Computed values

* an extra Be atom in amorphous TiB2, relaxed from the largest voids, mean over sites: RPBE on r²SCAN geometries (remark: not checked against measurements; a learned potential made the glass; the glass settled further at some sites) solution energy with respect to elemental bulk Be -0.06 eV
* vitreous Al2SiO5, one Kr atom, most favorable site in one cell, center to nearest glass atom 2.91 Å before insertion, shortest contact after insertion 3.01 Å for Kr–O: PBE0-D3(BJ) on r²SCAN+rVV10 geometries (remark: not checked against measurements; a learned potential made the glass) ΔE_sol (free gas → dissolved state, negative if exothermic) -0.20 eV